{"formula": "hexagonal YIr3B2 (10-11) surface", "sg": "P6/mmm", "case": "top layer Ir, then B and, on the other side, top layer B, then YIr2", "xc": "DFT-r2SCAN", "average surface formation energy [J/m2]": 1.96, "azimuthally averaged mean surface stress (tensile > 0) [N/m]": 0.2}